DFT results

tetragonal Co₄Ga in No. 87, AFM, alternating (001) planes by r²SCAN (remark: doubtful: it relaxed to a cell whose proportions differ from the given one's by over 8%) -> magnetic moment 0.0 μB/atom
Hf2Zr3N4 in P-3m1 by r²SCAN -> lattice constant a 3.220 Å, lattice constant c 13.21 Å, density 9.609 g/cm³, mean distance to the nearest neighbour 2.266 Å
WMoN2 in R-3m by r²SCAN -> computed band gap 0.0 eV
monoclinic V₄AgAuS₈ in No. 8, 3 GPa by HLE17 -> computed band gap 0.0 eV